Q: What does LDA give for a 2D sheet of monoclinic Cu$_{2}$ZrS$_{3}$ (P2$_{1}$/m) (1 layer)?
A: The computed band gap is 0.66 eV.

Task: estimate the DD-RSH-CAM result for rhombohedral SrTiF$_{6}$ (strontium hexafluorotitanate) (R$\bar{3}$m).
Answer: computed band gap 10.85 eV

Q: What does PBEsol give for rhombohedral CuRh$_{5}$Al$_{9}$ (R3)?
A: The computed band gap is 0.00 eV.

Task: estimate the PBEsol result for the (110) surface of ScZrP2 (P4/mmm) (7.9 Å film).
Answer: computed band gap 0.00 eV